Compound & Symmetry & Case & Functional & Be–As separation averaged over 3 neighbours of the defect's beryllium atom (64-site supercell, single-k-point sampling) [Å] \\
\hline
CuAu-I ordered InGaAs2 & P-4m2 & Be on Ga's site next to a vacancy of As, In and Ga in alternate (001) planes (the real alloy is mostly random), charge 0, Cs symmetry & HSE06 at r²SCAN's lattice & 2.235 \\